First-principles data

a symmetric [1-10] tilt grain boundary on the (112) plane of C11b MoSi₂ containing Al in place of Si (GB solute coverage = 1.22 atoms nm⁻²) was studied in DFT-r2SCAN (remark: not checked against measurements), where its segregation energy from the same sort of site in bulk MoSi2 (negative if bound) (most stable site) equals -0.10 eV.